Computed values

crystal, case, functional, remark, electric quadrupole coupling constant C_Q of the O-17 nucleus [MHz]
underdense amorphous InGaZnO4 of density 5.24 g/cm³, "O atom (bonded to 1 In, 1 Ga and 1 Zn; 3.28 Å from the defect) at interstitial H (charge -1; as H on metal; nearest metals In at 1.8 Å, Zn at 2.7 Å, Zn at 2.7 Å, Ga at 2.9 Å and Ga at 3.3 Å)", LAK on r²SCAN geometries, such values missed their lab check; a learned potential made the glass; usually not the lowest form at this charge, 4.70